the SrO (100) (Fm-3m)/Y3TaO7 (010) (C2221) interface was studied in r2SCAN+rVV10 with HSE06 band edges, where its Ev(SrO) - Ev(Y3TaO7) equals 0.405 eV and its Ec(SrO) - Ec(Y3TaO7) equals 0.114 eV.
the SrS (100) (Fm-3m)/Y3Al5O12 (100) (Ia-3d) interface was studied in r2SCAN+rVV10 with HSE06 band edges, where its Ev(SrS) - Ev(Y3Al5O12) equals 2.24 eV and its Ec(SrS) - Ec(Y3Al5O12) equals -0.590 eV.
P4/nmm SnO(001) on I-42d CuGaSe2(110) was studied in r2SCAN+rVV10 with HSE06 band edges, where its Ev(SnO) - Ev(CuGaSe2) equals 0.310 eV and its Ec(SnO) - Ec(CuGaSe2) equals -0.812 eV.
the PbClF (001) (P4/nmm)/Ge (100) (Fd-3m) interface was studied in r2SCAN+rVV10 with HSE06 band edges, where its Ev(PbClF) - Ev(Ge) equals -2.83 eV and its Ec(PbClF) - Ec(Ge) equals 0.787 eV.
Within r2SCAN+rVV10 with HSE06 band edges, the Si (110) (Fd-3m)/CuBSe2 (101) (I-42d) interface, lattice match 2 is found to have an Ev(Si) - Ev(CuBSe2) of 0.100 eV and an Ec(Si) - Ec(CuBSe2) of -1.13 eV.
Within r2SCAN+rVV10 with HSE06 band edges, Fm-3m KCl(100) on Fm-3m SnTe(100) is found to have an Ev(KCl) - Ev(SnTe) of -3.91 eV and an Ec(KCl) - Ec(SnTe) of 2.43 eV.
Within r2SCAN+rVV10 with HSE06 band edges, the K2SiF6 (111) (Fm-3m)/Ba5Ta4O15 (0001) (P-3m1) interface is found to have an Ev(K2SiF6) - Ev(Ba5Ta4O15) of -2.97 eV and an Ec(K2SiF6) - Ec(Ba5Ta4O15) of 2.89 eV.
P42/mnm GeO2(100) on P212121 As2O5(100) was studied in r2SCAN+rVV10 with HSE06 band edges, where its Ev(GeO2) - Ev(As2O5) equals 1.45 eV and its Ec(GeO2) - Ec(As2O5) equals 1.41 eV.
the MgTe (10-10) (P63mc)/PbTi3O7 (001) (P21/m) interface, lattice match 2 was studied in r2SCAN+rVV10 with HSE06 band edges, where its Ev(MgTe) - Ev(PbTi3O7) equals 0.934 eV and its Ec(MgTe) - Ec(PbTi3O7) equals 0.760 eV.
Within r2SCAN+rVV10 with HSE06 band edges, the Cu3TaS4 (110) (P-43m)/NdGaO3 (100) (Pnma) interface (remark: 4f levels left out) is found to have an Ev(Cu3TaS4) - Ev(NdGaO3) of 2.43 eV and an Ec(Cu3TaS4) - Ec(NdGaO3) of -0.397 eV.
Within r2SCAN+rVV10 with HSE06 band edges, the LiCl (100) (Fm-3m)/BeTe (100) (F-43m) interface is found to have an Ev(LiCl) - Ev(BeTe) of -4.44 eV and an Ec(LiCl) - Ec(BeTe) of 1.07 eV.
Within r2SCAN+rVV10 with HSE06 band edges, the Nb2O5 (100) (C2/c)/Ta2O5 (100) (C2/c) interface is found to have an Ev(Nb2O5) - Ev(Ta2O5) of -0.139 eV and an Ec(Nb2O5) - Ec(Ta2O5) of -0.719 eV.